Calculated properties

crystal	space group	case	functional	remark	formation energy E_f [eV]
AlB2PAs2	No. 44	neutral As vacancy defect, 30-atom simulation cell, with respect to the elemental phases	r2SCAN+rVV10	doubtful: it includes the strain energy of another functional's geometry	4.64
Ba2F2BrI	No. 99	neutral Br vacancy defect, 24-atom simulation cell, with respect to the elemental phases	MS1	doubtful: it includes the strain energy of another functional's geometry	4.13